Computed values

crystal & symmetry & method & remark & CoIn4–CoMg4 mixing energy (Pm-3m endmembers as reference) [meV atom⁻¹] \\
\hline
CoMg3In & P4/mmm & WC & doubtful: it includes the strain energy of another functional's geometry & -67.12 \\